When MoOI3 adsorbed on Si-terminated Mo5Si3(110) is calculated with rev-vdW-DF2, the nearest-neighbour Mo_ads–Si_surf distance is 2.45 Å, the nearest-neighbour distance from adsorbate Mo to surface Mo is 3.08 Å, the nearest-neighbour I_ads–Mo_surf distance is 2.77 Å, the nearest-neighbour O_ads–Si_surf distance is 1.64 Å, the largest Mo-I bond length inside the adsorbate is 2.96 Å and the intramolecular Mo–O bond length of the adsorbed species is 2.06 Å.